First-principles data

## Ag₂CdSnSe₂Te₂ (C2)
optPBE-vdW results
ΔEf: -0.25 eV/atom

## Ni₃GeSe₄ (Pc)
DFT (PBEsol) results
ΔEf: -0.20 eV/atom